[r2SCAN+rVV10+SOC] Zr_W with an adjacent Se vacancy in freestanding single-layer 2H-WSe2 (remark: such values missed their lab check): (0/-) level relative to the valence band maximum = 0.38 eV, (0/-) level's depth below the conduction band minimum = 1.03 eV, vacuum-aligned ε(0/-1) = -4.70 eV, (-/2-) level relative to the valence band maximum = 1.22 eV, (-/2-) level's depth below the conduction band minimum = 0.19 eV, vacuum-aligned ε(-1/-2) = -3.87 eV
[r²SCAN] tungsten disilicide (WSi2) in I4/mmm, C11b crystal, shear plane (013), shear direction [100], cell otherwise free to relax: shear force per unit deformed area at 19% shear strain = 30.3 GPa, shear force per unit deformed area at 21% shear strain = 29.6 GPa, shear force per unit deformed area at 24.5% shear strain = 22.9 GPa
[DD-RSH-CAM] CuAu-ordered GaAlAs2, Au-for-Ga substitution, ordered alloy: FWHM at 300 K of the luminescence from electron capture by a centre of charge -1 = 0.21 eV
[optB88-vdW//rev-vdW-DF2] Ir(CH3)(CO)3 adsorbed on Al/Ir-terminated IrAl(110) (remark: the same calculation in rev-vdW-DF2 missed its lab check; some starts fell apart, so it may be short-lived): E_form using solid Ir and CH4, H2O and H2 gases as references = 4.03 eV
[rev-vdW-DF2//r2SCAN+rVV10] amorphous TiO2 with 4.1 OH per nm², reaction O-H* + Mo(NMe2)4 → O-Mo(NMe2)3* + HNMe2 (Mo(NMe2)4 = tetrakis(dimethylamido)molybdenum), 1.46 nm² cell (remark: r2SCAN+rVV10 missed its lab check on barriers; a lower path may exist; one patch of a glass that a learned potential made): ΔE_TS (vs. separated reactants) = -1.54 eV
[r²SCAN] monoclinic β polymorph of Ga2O3 (C2/m) with O-site F doping (site fraction 2.78%, dopant density 1.6×10²¹/cm³), neutral dopant in a periodic supercell, site coordinated by 3 Ga (1 tetrahedral), undoped r2SCAN lattice parameters, C_s site symmetry, without SOC (remark: not checked against measurements; another form is close in energy, and other methods may prefer it): E_F relative to the CB edge (undoped host, rigid bands, equal number of added electrons) = 1.358 eV, rigid-band density of states at the Fermi level of the undoped host at the same electron concentration = 2.3e+21 per eV per cm³
[rev-vdW-DF2] atomic H adsorbed on Ru(0001) precovered with 1.3 chd per nm², 1.59 nm² cell, chd: 1,3-cyclohexadiene (remark: this method missed its lab check on clean surfaces; the search may have missed a lower arrangement of the layer; the clean surface's cell may differ in width): change in adsorbate binding energy from the clean surface (positive = weakened, negative = strengthened) = 0.02 eV
[transition-state theory on r2SCAN+rVV10] a-HfO2 (6.7 OH/nm²), tetrakis(dimethylamido)hafnium adsorbed on a full inhibitor layer of methanethiol (bound by MeSH + OH* → CH3S* + H2O; 3.3 per nm²), 1.19 nm² slab cell, gas phase at 10 Pa (remark: not checked against measurements; one patch of a glass that a learned potential made; with estimated vibrations): log10 of the equilibrium site occupancy (fraction of sites) by the intact molecule at 250 °C, neglecting reactions = -12.0
[LAK on r2SCAN geometries] a-InZnO (In:Zn = 5:1), O atom (bonded to 4 In; 3.32 Å from the defect) at an O vacancy (charge 0; the missing O was bonded to 4 In; nearest metals In at 2.0 Å, In at 2.1 Å, In at 2.3 Å, In at 2.4 Å and In at 3.5 Å) (remark: such values missed their lab check; a learned potential made the glass; it may ionize in a larger cell): oxygen-17 quadrupolar coupling C_Q = 2.67 MHz
[HSE06 ΔSCF] HfO2/nitrided SiO2 bilayer on a (001)-oriented silicon substrate, mean line of the regular O atoms inside the amorphous SiO2 on the channel's upper face in a stack (remark: one small model of the interface): O 1s BE (vs. Si VBM, calibrated to one measured peak) = 531.75 eV
[PBEsol + Boltzmann transport with a constant mean free path] Mo2CoB2 in Immm, relaxed using the r2SCAN functional, a the shortest axis and c the longest (remark: the same calculation in r2SCAN missed its lab check): low-field ordinary Hall constant at 295 K for a field applied along the a direction (positive if hole-like) = 0.143 ×10⁻¹⁰ m³/C, ordinary Hall coefficient for B ∥ b and ω_cτ ≪ 1 at 295 K (R_H < 0 for electrons) = -0.679 ×10⁻¹⁰ m³/C, ordinary Hall coefficient R_0 in the low-field limit (T = 295 K, H ∥ c, negative for electrons) = 1.79 ×10⁻¹⁰ m³/C, ordinary R_H at 295 K (low-field limit, directional average, negative if electron-like) = 0.417 ×10⁻¹⁰ m³/C
[ωB97M-V//r2SCAN+rVV10] amorphous SiO2 with 4.1 OH per nm², reaction O-H* + SiH(NMe2)3 → O-SiH(NMe2)2* + HNMe2 (first ligand exchange), 1.45 nm² cell (remark: not checked against measurements; one patch of a glass that a learned potential made): adsorption energy prior to reaction, negative for binding = -1.24 eV, energy of the separated products relative to the separated reactants = -1.02 eV, reaction energy ΔE, separated reactants → separated products, at the most favorable site found = -1.36 eV, reaction energy from separated reactants to adsorbed products, before desorption = -1.29 eV, desorption energy of the gas-phase product = 0.27 eV